{"formula": "CdPb3SeTe3 (010) surface", "sg": "Cm", "case": "d_slab = 11.0 Å", "xc": "HISS", "calculated smallest direct gap [eV]": 1.292}
{"formula": "trinickel phosphide (Ni3P)", "sg": "Cmcm", "case": "(001) facet, d_slab = 13.1 Å", "xc": "LDA", "work function [eV]": 4.45}
{"formula": "NaP", "sg": "P212121", "case": "(001) surface, 15.1 Å film", "xc": "HSE06", "calculated smallest direct gap [eV]": 1.644}
{"formula": "Ru2MoNb3 (110) surface", "sg": "P4/mmm", "case": "d_slab = 9.0 Å", "xc": "rev-vdW-DF2", "calculated band gap [eV]": 0.00}
{"formula": "Cr2Ca2O5", "sg": "Cm", "case": "cobalt substituting for chromium (Co_Cr) (4-fold site), on 1 of 8 sublattice sites", "xc": "HISS", "remark": "not the ground state", "calculated widest gap near the Fermi level [eV]": 3.414, "calculated gap between filled and empty levels [eV]": 3.414, "net spin moment of the cell [μB]": 23, "largest spin moment on one atom [μB]": 2.575}
{"formula": "laitakarite (Bi4Se3)", "sg": "R-3m", "xc": "HSE06+D3(BJ)", "calculated gap between filled and empty levels [eV]": 0.027}
{"formula": "ZnRuNi5Hf", "sg": "Amm2", "xc": "r²SCAN", "bulk modulus [GPa]": 200}
{"formula": "ZnCuNiY (11-20) surface", "sg": "R3m", "case": "d_slab = 8.3 Å", "xc": "HSE06", "work function [eV]": 3.92}